DFT results

aqueous [SbF3(OH)2]²⁻, distorted square pyramidal, singlet / B3LYP-D4/C-PCM with no outer waters / shortest bonded Sb–F distance 2.151 Å / length of the longest antimony–fluorine bond 2.255 Å / smallest Sb–O bond length to a hydroxido ligand 2.050 Å / longest Sb–O(hydroxide) bond length 2.155 Å